Calculated properties

compound, system, theory, remark, switching barrier E_b [meV per formula unit]
wurtzite ZnO doped with 8.33% Cd on the cation sites, "(0001) film, equibiaxial strain -2%, one SQS realization (Zn44Cd4O48), lowest unconstrained path found for polarization switching in 48 f.u.", r2SCAN, not checked against measurements, 65.9
polar orthorhombic (Pca21) HfO2 with Y on 6.25% of the cation sites and Ta on 6.25% of the cation sites, "(001) film, equibiaxial strain +2%, one SQS realization (Hf28Y2Ta2O64), lowest unconstrained path found for polarization switching in 32 f.u.", PBEsol, not checked against measurements; the path passes a structure below both polar states; its saddle is one of uniform reversal, 10.5